When junitoite (CaZn2Si2O7·H2O) is calculated with DFT (r2SCAN), the mean atoms-in-molecules (AIM) basin volume for Ca is 12.2 Å^3, the mean atoms-in-molecules (AIM) basin volume for Zn is 10.7 Å^3, the mean atoms-in-molecules (AIM) basin volume for H is 1.7 Å^3, the mean atoms-in-molecules (AIM) basin volume for Si is 2.8 Å^3 and the mean atoms-in-molecules (AIM) basin volume for O is 15.6 Å^3.